Compound	System	Theory	Remark	Thermochemical threshold energy at 0 K [eV]
CF3⁺ + WCl5 + 2e⁻ fragmentation channel of gas-phase W(CF3)Cl5 under electron impact	-	r2SCAN-D4//ωB97X-D3(BJ)	not checked against measurements	10.12
process RuH(g) + e⁻ → Ru⁺(g) + H(g) + 2e⁻	-	PBE0-D3(BJ)//ωB97X-D3(BJ)	not checked against measurements; includes a large, rough spin-orbit shift; an atom's spin-orbit lowering may be too small	9.87
dissociative electron attachment to gas-phase W(NH3) giving W⁻ + NH3	-	PBE0-D3(BJ)//ωB97X-D3(BJ)	not checked against measurements	0.00
the gas-phase dissociative electron attachment e⁻ + WO(NMe2) → WO⁻ + NMe2	-	ωB97M-V//ωB97X-D3(BJ)	not checked against measurements	2.44
gas-phase ion-pair formation e⁻ + Ph → C6H4⁺ (SMILES c1ccccc#1) + H⁻ + e⁻	parent molecule: phenyl radical	PBE0-D3(BJ)//ωB97X-D3(BJ)	not checked against measurements	12.50
the gas-phase dissociative ionization e⁻ + CF3CF=CH2 → CH2CFCF2⁺ + F + 2 e⁻	parent molecule: 2,3,3,3-tetrafluoropropene	PBE0-D3(BJ)//ωB97X-D3(BJ)	-	12.89
gas-phase DEA reaction e⁻ + ZnS → Zn + S⁻	-	PBE0-D3(BJ)//ωB97X-D3(BJ)	not checked against measurements	-0.66
dissociative electron attachment to gas-phase BiH2 yielding H⁻ and BiH	-	B2GP-PLYP-D3(BJ)//ωB97X-D3(BJ)	not checked against measurements	1.55
MoCl4 + O⁺ + 2e⁻ channel in the electron ionization of gas-phase MoOCl4	-	ωB97M-V//ωB97X-D3(BJ)	not checked against measurements	18.12
the gas-phase dissociative ionization e⁻ + Cu(acac)(NCMe) → Cu(acac)⁺ + MeCN + 2 e⁻	NCMe: acetonitrile, acac: acetylacetonato	PBE0-D3(BJ)//ωB97X-D3(BJ)	not checked against measurements; the double hybrid and the other functionals disagree	8.71
the gas-phase dissociative electron attachment e⁻ + MoO2(NEt2) → MoO(NEt2) + O⁻	-	r2SCAN-D4//ωB97X-D3(BJ)	not checked against measurements	5.31
gas-phase dissociative ionization e⁻ + SiCpH → SiH + Cp⁺ + 2 e⁻	-	CCSD(T)//ωB97X-D3(BJ)	not checked against measurements	11.47
gas-phase dissociative ionization e⁻ + GeMe3(OSiMe3) → GeMe3 + OSiMe3⁺ (rearranged) + 2 e⁻	-	r2SCAN-D4//ωB97X-D3(BJ)	not checked against measurements	10.68
the gas-phase dissociative ionization e⁻ + SnMe(OMe)2 → Sn(OMe)2⁺ (rearranged) + CH3 + 2 e⁻	-	r2SCAN-D4//ωB97X-D3(BJ)	not checked against measurements	9.01
negative-ion formation pathway Ru(O2CH) + e⁻ → O2CH⁻ + Ru in the gas phase	-	r2SCAN-D4//ωB97X-D3(BJ)	not checked against measurements; an atom's spin-orbit lowering may be too small	0.28
gas-phase ion-pair formation e⁻ + RuCpEt(CO) → RuEt(CO)⁺ (rearranged) + Cp⁻ + e⁻	-	B2GP-PLYP-D3(BJ)//ωB97X-D3(BJ)	not checked against measurements; a ground state's spin is unsure	9.56
gas-phase dissociative electron attachment e⁻ + ZrCl3(OiPr) → ZrCl2(OiPr) + Cl⁻	-	r2SCAN-D4//ωB97X-D3(BJ)	not checked against measurements	1.47
gas-phase dissociative ionization e⁻ + tmeda → (CH3)2NCH2CH2N(CH2)CH3 + H⁺ + 2 e⁻	parent molecule: tetramethylethylenediamine	B2GP-PLYP-D3(BJ)//ωB97X-D3(BJ)	this method's mean absolute error is over its lab check's limit	17.36
the gas-phase dissociative electron attachment e⁻ + ZrCl(OH)3 → ZrCl(OH)2⁻ + OH	-	PBE0-D3(BJ)//ωB97X-D3(BJ)	not checked against measurements	4.71
the gas-phase ion-pair formation e⁻ + Cu(acac)(PF3) → Cu(acac)⁺ + PF3⁻ + e⁻	acac: acetylacetonato	PBE0-D3(BJ)//ωB97X-D3(BJ)	not checked against measurements; the double hybrid and the other functionals disagree	9.17
fragmentation of gaseous Si(SiCl3)Cl2 into SiCl2 and SiCl3⁻ upon electron capture	-	ωB97M-V//ωB97X-D3(BJ)	not checked against measurements	-1.61
gas-phase dissociative electron attachment e⁻ + TiPhCl3 → TiCl3⁻ + Ph	-	ωB97M-V//ωB97X-D3(BJ)	not checked against measurements	0.31
the gas-phase dissociative ionization e⁻ + SnFBr → SnF⁺ + Br + 2 e⁻	-	CCSD(T)//ωB97X-D3(BJ)	not checked against measurements	10.68
the gas-phase dissociative electron attachment e⁻ + RuCp(allyl) → Ru(allyl)⁻ + Cp	-	B2GP-PLYP-D3(BJ)//ωB97X-D3(BJ)	not checked against measurements; a ground state's spin is unsure; lacks the spin-orbit correction	4.32